r²SCAN predicts that Ti8N5 [P-4m2, tetragonal] has a magnetization M of 0.00 μB per atom.
r2SCAN+rVV10 predicts that ZnAl4As4Se [R3m] has a magnetization M of 0.00 μB per atom.
r²SCAN predicts that Ta2Cu2Be15 [R-3m, rhombohedral] has a magnetization M of 0.00 μB per atom.
r2SCAN+D4 predicts that C14H7O3N2Cl2F [P-1, triclinic] has a magnetization M of 0.00 μB per atom.